DFT results

Within DFT-r2SCAN, the (10-14) surface of β-MoB2 in R-3m is found to have an E_surf of 2.4 J/m^2.